First-principles data

Calculations on a (11-21) slab of hexagonal YbPdPb (P-62m) (outermost layer Pd, subsurface Pb and, on the other side, outermost layer 2 Pd, subsurface 2 Yb) with DFT (r2SCAN) yield a mean surface energy of 0.82 J/m² and a mean tensile surface stress averaged over directions of 1.1 N/m.
Calculations on a (001) slab of orthorhombic VMoAs$_2$ (Pmc2$_1$) (outermost layer As, subsurface Mo and, on the other side, outermost layer As, subsurface V) with DFT (r2SCAN) yield a mean surface energy of 1.90 J/m² and a mean tensile surface stress averaged over directions of 1.3 N/m.
Calculations on a (111) slab of cubic ZrCo$_4$Zn (F-43m) (outermost layer Zn, subsurface Co and, on the other side, outermost layer 3 Co, subsurface Zr) with DFT (r2SCAN) yield a mean surface energy of 2.16 J/m² and a mean tensile surface stress averaged over directions of 0.9 N/m.
With r2SCAN+rVV10, we obtain for the (11-4) surface of Zn4MnTe5 (Cm) (ending in Zn4MnTe5 over Zn4MnTe5) a mean surface energy of 0.46 J/m² and a mean tensile surface stress averaged over directions of 0.3 N/m.
With DFT (r2SCAN), we obtain for the (001) surface of La2ZnRhO6 (P21/c) (ending in La2O2 over 2 O and, on the other side, ending in 2 O over ZnRh) a mean surface energy of 1.41 J/m² and a mean tensile surface stress averaged over directions of 1.4 N/m.
With DFT (r2SCAN), we obtain for a (11-20) slab of hexagonal ThIrAl (P-62m) (outermost layer Al, subsurface 2 Th and, on the other side, outermost layer 2 Al, subsurface 3 Ir) a mean surface energy of 1.48 J/m² and a mean tensile surface stress averaged over directions of 1.7 N/m.
With DFT (r2SCAN), we obtain for a (10-11) slab of hexagonal CaNi$_5$ (P6/mmm) (outermost layer CaNi$_2$, subsurface Ni and, on the other side, outermost layer Ni, subsurface Ni and Ni) a mean surface energy of 1.90 J/m² and a mean tensile surface stress averaged over directions of 1.7 N/m.
With DFT (r2SCAN), we obtain for the (110) surface of Fe4Pt (I4/m) (ending in Fe over Fe and, on the other side, ending in Fe over Pt) a mean surface energy of 2.42 J/m² and a mean tensile surface stress averaged over directions of 2.7 N/m.